Calculated properties

formula; symmetry; case; theory; remark; work function change relative to the clean surface [eV]
Cu (copper); #225; foreign Mo atom on the (100) crystal face, one terrace-adsorbed Mo atom per 7.6 Å of ledge, on an unreconstructed vicinal (9 -1 1) face with ledges along [011] and terraces 11.4 Å across; DFT (PBEsol); converged only to about 0.04 eV; -0.50
Ru (elemental ruthenium); #194; foreign Al atom on the (0001) crystal face, unreconstructed vicinal (01-19) surface, alternating A and B steps, mean terrace width 10.5 Å, Al substituting for a surface Ru atom at the foot of the close-packed B step (triangular microfacet), one Al per 8.1 Å of step length; DFT (PBEsol); converged only to about 0.04 eV; 0.00